Calculated properties

2H-indium arsenide, (112̄0) surface plane, thickness t = 8.6 Å; DFT (LDA); electron affinity (EA): 4.06 eV; vs measured: InAs (zincblende, F-43m): electron affinity = 4.9 eV (298 K)
matlockite-type bismuth oxyiodide, two-dimensional crystal, 3L; LAK; electron affinity (EA): 4.50 eV
stishovite (silica) (space group P4₂/mnm, #136), (100) surface plane, thickness t = 8.4 Å; HSE06@PBE; electron affinity (EA): 3.27 eV; vs measured: SiO2 (phase not stated): electron affinity = 0.9 eV
BaFI, two-dimensional crystal; PBE0@PBE; electron affinity (EA): 1.77 eV
Mg3HgSTe3 (space group P3m1), (11-20) surface, 4.5 Å film; PW91; electron affinity (EA): 2.86 eV
ScInN2 (space group P3m1), (11-20) surface, 5.3 Å film; PW91; electron affinity (EA): 3.54 eV
CsCNS (space group Pnma, #62), (100) surface plane, thickness t = 4.1 Å; DFT-PBE; electron affinity (EA): 1.57 eV
hafnium silicate (HfSiO₄) (space group I4₁/amd, #141), (110) surface plane, thickness t = 7.0 Å; HSE06@PBE; electron affinity (EA): 3.16 eV
AlGaInP₃ (space group Cm, #8), (010) surface plane, thickness t = 6.0 Å; PBE0@PBE; electron affinity (EA): 4.26 eV
Ga₂BAs₃ (space group Imm2, #44), (100) surface plane, thickness t = 7.6 Å; revPBE+D3(BJ); electron affinity (EA): 4.13 eV
BiSb₅Se₉, two-dimensional crystal; DFT-PBEsol; electron affinity (EA): 4.96 eV
Ruddlesden-Popper Ba2PbO4 (space group I4/mmm), (001) surface, 13.3 Å film; DFT-PBEsol; electron affinity (EA): 2.52 eV
WSeTe (space group P6₃mc, #186), two-dimensional crystal, 3L; PBE+D3(BJ) (remark: doubtful); electron affinity (EA): 3.18 eV
KO₃Br (space group R3m, #160), (112̄0) surface plane, thickness t = 8.9 Å; r2SCAN+D3(BJ)-ATM; electron affinity (EA): 2.18 eV
CdPbTe₂ (space group R3̄m, #166), (112̄0) surface plane, thickness t = 6.7 Å; DFT-PBE; electron affinity (EA): 4.52 eV
zinc-blende Sn₀.₅Ge₀.₅, (110) surface plane, H-capped slab of thickness 8.8 Å; rev-vdW-DF2; electron affinity (EA): 4.20 eV
BaAgO2, (001) film, about 9 Å thick (on the ordered crystal's own axes), with Mg for the outermost Ba; PBE+D3(BJ); electron affinity (EA): 4.54 eV
CdGeCl₆, two-dimensional crystal; optB88-vdW; electron affinity (EA): 5.18 eV
MoSSe (space group P6₃mc, #186), two-dimensional crystal, 2L; PBE+D3(BJ) (remark: doubtful); electron affinity (EA): 3.60 eV
GaInPAs (space group R3m, #160), (112̄0) surface plane, thickness t = 4.1 Å; DFT-HSE06; electron affinity (EA): 3.30 eV
tetragonal BiOCl (space group P4/nmm), sheet, 2 layers; PBEsol+D3(BJ); electron affinity (EA): 4.92 eV
aragonite-type lead carbonate, (001) surface plane, thickness t = 4.3 Å; HSE06@PBE; electron affinity (EA): 2.12 eV
ordered GaP₀.₅As₀.₅ (space group P4̄m2, #115), (100) surface plane, thickness t = 5.9 Å; PBEsol+D3; electron affinity (EA): 4.87 eV
KInTe2 (space group I4/mcm), (101) surface, 11.3 Å film; DFT (LDA); electron affinity (EA): 3.82 eV